First-principles data

cleavage of the Si–O bond in Si(CH3)(OH)2-OSiH3, a molecular model of low-k organosilicate glass, by aqueous HF, 6 extra explicit H2O, [etchant] = 1 M, associative pathway by PBE0-D3(BJ)/SMD//B3LYP-D4 (remark: this method missed its lab check; the change with temperature is unreliable) -> log10(k_Eyring/s⁻¹) per bond at 80 °C with 1 mol/L etchant 1.9
BH3 adsorbed on Rh(111) precovered with 1.3 hfac per nm², 1.57 nm² cell, hfac: hexafluoroacetylacetonate by rev-vdW-DF2 (remark: this method missed its lab check on clean surfaces; the clean surface's cell may differ in width) -> E_ads − E_ads(clean surface), positive if weaker -0.03 eV
Mo (molybdenum) in No. 229, N_i–S_Mo defect pair, 108-site cell, 3.66 Å separation, no common host neighbours, N with 4 Mo neighbours by r2SCAN (remark: not checked against measurements; the interaction reaches far, so further shells and periodic images may matter) -> binding energy (positive for attraction) 0.277 eV
HfSiO4 (amorphous), reaction Si-O + HBr → Si-Br + H-O of one molecule with one Si-O bond, Si–O scission at a site chosen as representative, 1.63 Å bond, target Si bound to 4 O, leaving-group O shared by 1 Si and 1 Hf with a bridging angle of 137° by rev-vdW-DF2 on r²SCAN+rVV10 geometries (remark: the same calculation in r2SCAN+rVV10 missed its lab check on reaction energies; a learned potential made the glass; other bonds change too; the search is unsure in glasses with a metal; the molecule splits at another bond first) -> reaction energy ΔE referenced to the isolated molecule and the bare glass, negative if favorable 1.10 eV